First-principles data

Calculations on the gas-phase dissociative electron attachment e⁻ + IrCp(CO)(CNMe) → IrCp(CNMe)⁻ + CO (CNMe: methyl isocyanide) with ωB97M-V//ωB97X-D3(BJ) (remark: not checked against measurements) yield a thermochemical threshold Eth(0 K) of 1.54 eV. Calculations on a complex of Ti at the Hf position and a H interstitial (Ti_{Hf}–H_{i}) in baddeleyite-type hafnium dioxide (charge +1, atom: Hf with 7 O at 2.06 to 2.21 Å and 1 H at 2.46 Å, 2.5 Å from the defect) with HSE06 ΔSCF on r2SCAN geometries (remark: such values missed their lab check, which had only other elements; the frozen core may make Hf's shifts 10 to 20% too large) yield a Hf 4f core-level shift relative to the perfect crystal of 0.43 eV. Calculations on Zn at the Al position (ZnAl) in ordered Sc0.125Al0.875N (space group #8) (an ordered alloy, on the 2a site with 4 N neighbours at a mean 1.91 Å) with hybrid DFT (HSE06) (remark: not checked against measurements) yield a ZPL energy for electron capture by the 0 charge state of 4.36 eV, a relaxation energy for electron capture in charge state 0 of 0.62 eV, a mean phonon energy of the q → q − 1 electron-capture transition with q = 0 of 73 meV, a HR factor S, lower limit (e⁻ capture, charge state 0) of 8.5, a classical NMP barrier (e⁻ capture, initial charge state 0) of 5.68 eV and a photoluminescence peak energy for radiative recombination of a conduction-band electron with the defect in charge state 0 of 3.74 eV. Calculations on the etch step (*Si)SiH2Cl + HF(g) → *SiH + SiH2ClF(g) (HF breaking the last Si-Si back bond) on Si(111), with one H on each top Si atom (1.15 nm² cell) with ωB97M-V//r2SCAN+rVV10 with a CCSD(T) cluster correction (remark: not checked against measurements) yield an adsorption energy E_ads prior to reaction, with negative values for exothermic adsorption of -0.21 eV, a reaction energy from the separated reactants to the separated products of -1.06 eV, a ΔE from separated reactants to adsorbed products, prior to desorption of -1.27 eV and a desorption energy (E_des) of the gas-phase product of 0.21 eV. With ωB97M-V/SMD//B3LYP-D4 with no outer waters, we obtain for [Ga(C6H6O7)(H2O)4]⁺ dissolved in water (octahedral, singlet, ligand bound by 1 alcohol O and 1 carboxyl O, protonated at carboxyl O ×2; ligand, in any protonation state: citrate) a Wiberg bond order from Ga to the ligand's alcohol O of 0.53, a Wiberg index of the gallium–carboxyl oxygen bond of 0.47, a lowest Ga–OH2 Wiberg bond index of 0.36 and a highest WBI among the Ga–H2O bonds of 0.38. With r2SCAN + harmonic transition-state theory, we obtain for F hopping between interstitial positions in ScAl (space group #221) (under 1 bar each of HF and H2, as if the solution stayed dilute and no compound formed) (remark: not checked against measurements; beyond the dilute limit, so only a formal value) a log10 permeability in atoms/(m·s) at 100 °C of 8.5 and a log10 permeability in atoms/(m·s) at 400 °C of 12.8. With DFT (r2SCAN), we obtain for an O atom (bonded to 1 In, 1 Ga and 2 Zn; 3.59 Å from the defect) at an O vacancy (charge 0; the missing O was bonded to 2 In and 1 Ga; nearest metals In at 1.7 Å, In at 2.1 Å, Ga at 2.4 Å, Ga at 3.1 Å and Ga at 3.4 Å) in amorphous InGaZnO4 (cooled at 270 K/ps) (remark: such values missed their lab check; a learned potential made the glass; the structure isn't a minimum in HSE06) an oxygen-17 quadrupolar coupling C_Q of 4.32 MHz and an EFG asymmetry parameter η of 0.60. With ωB97X-D3(BJ), we obtain for gaseous B(NH2)2⁺ (singlet, cation of: diamidoboron) a r(B-N) (center to ligand) of 1.333 angstrom and a N–B–N interatomic angle of 180 degrees. Calculations on a Zn atom (bonded to 3 O and 1 H; to 4 O without the defect; 1.94 Å from the defect) at an O vacancy holding one H (charge +1; as H on metal; the missing O was bonded to 2 Ga and 2 Zn; nearest metals Ga at 1.9 Å, Zn at 2.1 Å, Zn at 2.5 Å, Ga at 3.0 Å and Zn at 3.1 Å) in amorphous mixed oxide of indium, gallium and zinc in the atomic proportions 1:3:6 with DFT (r2SCAN) (remark: not checked against measurements; a learned potential made the glass; without the cell's charged background, about 0.2 eV higher per unit of positive charge; with the core hole its sign may differ) yield a ΔEB(Zn 1s, initial state) with respect to the pristine-film Zn average of 0.17 eV and an initial-state ΔBE(Zn 1s) vs. the same atom without the defect of 0.49 eV. With RPBE//rev-vdW-DF2, we obtain for adsorbed Mo(PF3)3 on β-phase Mo2N(001) with a mixed Mo–N termination (remark: the same calculation in rev-vdW-DF2 missed its lab check) a ΔE_form (ref. Mo(s), HF(g), PH3(g), H2(g)) of -4.31 eV. With r2SCAN + T-matrix and Boltzmann transport, we obtain for As at the N position (AsN) in wurtzite aluminum nitride (charge +1, 1 unpaired electron, no free-carrier scattering, 1e20 defects/cm³) (remark: this method missed its lab check on dopants that give free carriers; leaves out scattering by the defect's spin or reorientation) an average phonon-defect relaxation rate 1/τ at 2 THz, mass mismatch only of 0.69 ns⁻¹, an average phonon-defect relaxation rate 1/τ at 3 THz, mass mismatch only of 4.6 ns⁻¹, an average phonon-defect relaxation rate 1/τ at 4 THz, mass mismatch only of 24 ns⁻¹, an average phonon-defect relaxation rate 1/τ at 6 THz, mass mismatch only of 190 ns⁻¹, an average phonon-defect relaxation rate 1/τ at 8 THz, mass mismatch only of 60 ns⁻¹ and an average phonon-defect relaxation rate 1/τ at 12 THz, mass mismatch only of 84 ns⁻¹. With r2SCAN + a Boltzmann size-effect model, we obtain for rock-salt TiC (space group Fm-3m) ((110) top surface, current in that plane and perpendicular to [1-10], single crystal with fully diffuse surfaces) (remark: not checked against measurements; its bulk resistivity comes from a calculation that missed its lab check) a resistivity of a 5 nm wide square wire at 295 K of 41.2 micro-ohm cm, a resistivity of a 10 nm wide square wire at 295 K of 27.7 micro-ohm cm and a resistivity of a 20 nm wide square wire at 295 K of 20.1 micro-ohm cm. Calculations on an additional C atom in a-Ta2N (in one cell, at the highest saddle of the easiest endless path, with nearby atoms Ta 2.01, Ta 2.02, Ta 2.21, Ta 2.25, Ta 2.51 Å away, without zero-point energy) with PBEsol on rescaled r2SCAN geometries (remark: not checked against measurements; for H in metallic glasses such barriers are mostly above the measured ones; a learned potential made the glass) yield an activation energy of permeation (per atom, from diamond) of 0.95 eV and a diffusion activation energy of 2.55 eV. With LAK on r2SCAN geometries, we obtain for an O atom (bonded to 3 Ga; 3.09 Å from the defect) at an O vacancy (charge +2; the missing O was bonded to 1 In, 1 Ga and 1 Zn; nearest metals In at 2.2 Å, Ga at 2.5 Å, Zn at 2.7 Å, Zn at 3.0 Å and Ga at 3.8 Å) in amorphous mixed oxide of indium, gallium and zinc in the atomic proportions 1:3:2 (remark: such values missed their lab check; a learned potential made the glass; includes a lasting rearrangement of the glass) an oxygen-17 quadrupolar coupling C_Q of 5.49 MHz. With DFT (r2SCAN), we obtain for an O atom (bonded to 4 In at 2.08 to 2.55 Å) in amorphous indium gallium oxide with an atomic In:Ga ratio of 2:1 (defect-free, quenched sample 1) (remark: such values missed their lab check; a learned potential made the glass) an oxygen-17 quadrupolar coupling C_Q of -1.47 MHz and an EFG asymmetry parameter η of 0.82. With transition-state theory on rev-vdW-DF2//r2SCAN+rVV10 (no better than guessing on published processes), we obtain for the initial uptake of tricarbonyl(trimethylenemethane)ruthenium after the inhibitor bis(dimethylamino)dimethylsilane (100 Pa; a layer with a one-molecule gap in each cell wherever it stays) on pair of bare Ru(0001) and, as its reference, amorphous HfO2 with 6.7 OH/nm² (precursor at 10 Pa) (remark: this method missed its lab check on sticking probabilities; first steps on ideal surfaces, not a film's selectivity; one patch of a glass that a learned potential made; the limits are for a further step that takes 1 s or no time; this approach missed its lab check on selectivity; uptake on HfO2 is rough; uptake on Ru(0001) may be too high) a lower limit of log_10[R_uptake(Ru(0001))/R_uptake(HfO2)] at 150 °C of 15.7, a lower limit of log_10[R_uptake(Ru(0001))/R_uptake(HfO2)] at 250 °C of 13.7, an upper bound on log10 of the uptake-rate ratio, Ru(0001) to HfO2, at 150 °C of 17.0 and an upper bound on log10 of the uptake-rate ratio, Ru(0001) to HfO2, at 250 °C of 15.0. Calculations on monoclinic (P21/c) ZrO2 with Y on 3.12% of the cation sites and Nb on 3.12% of the cation sites (stress-free, one quasi-random Zr30YNbO64 cell) with DFT (PBEsol) yield a mean static dielectric constant at fixed strain of 21.0, a smallest principal value of εr^S (static) of 17.1, an intermediate principal low-frequency dielectric constant at constant strain, ionic plus electronic of 22.0 and a largest principal static dielectric constant at fixed strain of 24.0. Calculations on the gas-phase reaction Hf(CH3O)(MeCp)2(CH3) + Si(NH2)4 → Hf(CH3O)(MeCp)2(NH2) + Si(CH3)(NH2)3 (second reactant: a molecular model of an amino group; surface modeled: silicon nitride) with transition-state theory with Eckart tunneling on ωB97M-V//ωB97X-D3(BJ) (remark: not checked against measurements; another of the model's groups binds in the highest saddle, which may lie too low; part of the path wasn't followed, so the barrier may be higher) yield a log10 P_rxn (per collision, T = 100 °C, high-pressure limit) of -21.6, a log10 P_rxn (per collision, T = 200 °C, high-pressure limit) of -18.7, a log10 P_rxn (per collision, T = 300 °C, high-pressure limit) of -16.7 and a log10 P_rxn (per collision, T = 400 °C, high-pressure limit) of -15.4. Calculations on the gas-phase reaction GaMe2(vinyl) → GaMe2 + vinyl with ωB97M(2)//PBE0-D3(BJ) (remark: not checked against measurements) yield a reaction enthalpy for bond cleavage at 298 K of 360.3 kJ/mol. With HSE06 ΔSCF on r2SCAN+rVV10 geometries, we obtain for a Cl atom (bonded to Si, and to Mg of the surface; Cl-Si 2.13 Å, Cl-surface Mg 2.74 Å) of intact adsorbed Si2Cl6 on bare MgO(100) (coverage 0.71 per nm²) (remark: not checked against measurements; a bond of the surface opens) a Cl 2p3/2 XPS chemical shift referenced to the Cl atom bonded to Si in the free Si2Cl6 molecule of -2.46 eV. Calculations on an unsupported (101) nanosheet comprising 8 cationic layers of orthorhombic Pca21-ZrO2 (polar axis c, with 1 × (O replaced by 2 F) on each face per 37 Å² cell, faces named by its polarization as cut) with r2SCAN+rVV10 (remark: not checked against measurements; the film left that phase as it relaxed, and what it became depends on the search) yield a cation layer 1–2 spacing change vs. bulk (layer 1 at the positive polar face) of -18.1 %, a cation layer 2–3 spacing change vs. bulk (layer 1 at the positive polar face) of 15.4 %, a cation layer 3–4 spacing change vs. bulk (layer 1 at the positive polar face) of -13.5 %, a cation layer 4–5 spacing change vs. bulk (layer 1 at the positive polar face) of 13.0 %, a cation layer 5–6 spacing change vs. bulk (layer 1 at the positive polar face) of -13.5 % and a cation layer 6–7 spacing change vs. bulk (layer 1 at the positive polar face) of 15.4 %. Calculations on fcc Al(111) with a single Ti adatom per supercell (111 Å² surface cell) with LAK + Boltzmann transport (remark: the same calculation in r2SCAN missed its lab check) yield a 1 − p, with p the Fuchs specularity parameter (0 for specular reflection) of 0.716, a thickness-normalized surface resistivity contribution, Δρ·t per surface, thick film of 6.92 μΩ cm nm, a cross section for diffuse scattering per defect of 26.3 Å² and an added resistivity × thickness versus the clean surface, scaled to one defect per nm² of 2.54 μΩ cm nm. With r2SCAN+rVV10, we obtain for hydroxylated anatase TiO2(001), with 4.7 terminal OH per nm² (remark: the real surface's reconstruction is left out; a thin slab's edges, which may be those of its other face) an EV relative to E_vac of -7.97 eV and a CBM vs. vacuum of -5.15 eV. Calculations on SrHfO3 (perovskite) with vacancy concentrations of 1/8 V_Sr and 1/8 V_O per formula unit (lowest arrangement found, stress-free, space group Pm, pseudocubic axes a ≤ b ≤ c, single domain at 0 K and fixed strain) with r2SCAN+rVV10 with PBEsol's Born charges and ε∞ (remark: this method missed its lab check) yield an average total (electronic + ionic) dielectric constant of 24.8, a static k-value in the a direction of 25.6, a static dielectric constant along b of 24.5 and a static dielectric constant along c of 24.2. With DFT (r2SCAN), we obtain for Ir on Si's site in 3C-SiC (space group F-43m) (in its lowest form at each charge) (remark: not checked against measurements) a relaxation volume in charge state +1 with the Fermi level at the valence band maximum of 5.6 Å3, a trace of the relaxation volume tensor for q = +1, EF at the CBM of 5.1 Å3, a linear strain dependence of the formation energy under in-plane biaxial tension on (001), defect charge +1, Fermi level pinned at the valence band edge of -106 meV/% and a slope of defect formation energy vs. tensile strain, uniaxial stress along [110], charge +1, Fermi level at the valence band edge of -56 meV/%. Calculations on the gas-phase dissociative electron attachment e⁻ + ZnHMe → ZnH⁻ + CH3 with r2SCAN-D4//ωB97X-D3(BJ) (remark: not checked against measurements) yield a thermochemical threshold Eth(0 K) of 2.17 eV. With optB88-vdW//rev-vdW-DF2, we obtain for the reaction SiCl3F* → SiCl2F* + Cl* on Co/Si-terminated CoSi(100) (remark: not checked against measurements) a ΔE of reaction with adsorbates at infinite separation of -1.10 eV. Calculations on the reaction Ni(CO)3* → Ni(CO)2* + CO* on Ni-terminated δ-Ni2Si(100) (axes b < a < c) with RPBE//rev-vdW-DF2 (remark: this method puts whole depositions too far uphill) yield a ΔE of reaction with adsorbates at infinite separation of -0.34 eV. Calculations on the reaction CHCHCHCHCHO* → CCHCHCHCHO* + H* on Ni(111) with rev-vdW-DF2 (remark: this method missed its lab check) yield an energy barrier for the surface reaction from the adsorbed initial state of 0.63 eV. With TASK, we obtain for an O vacancy with added NH near the interface of Si4O5N2 on Si(001) (0.3 Å into the amorphous Si4O5N2 from interface 1) (remark: one site in one model; one charge is only metastable; the passivant doesn't stay bonded at the defect; the same calculation in HSE06 missed its lab check) an E(0/-1) − EV, with EV of Si of 3.43 eV. Calculations on MnP-type iridium monosilicide (r2SCAN structure, axes b < a < c) with DFT (r2SCAN) (remark: the lattice has imaginary phonons at 295 K in one or more functionals) yield a ballistic conductance per unit area across the (111) plane of 0.577 ×10¹⁵ S/m². Calculations on the aqueous cleavage of the Si-O bond of SiF2-O in the ring SiF2O(SiH2O)2 (a cluster model of strained SiO2) by water (helped by H3PO4) (3 further explicit waters, etchant at 1 mol/L, associative path) with ωB97M-V/SMD//B3LYP-D4 (remark: this method missed its lab check) yield a free energy of activation ΔG_act (25 °C, max. rise from reactants or any prior minimum) of 49.9 kJ/mol, a log₁₀(k_TST/s⁻¹) per bond (25 °C, [etchant] = 1 M) of 4.0 and a log10 k_Eyring (second order, per bond, k in L mol⁻¹ s⁻¹, dilute limit, 25 °C) of 4.0.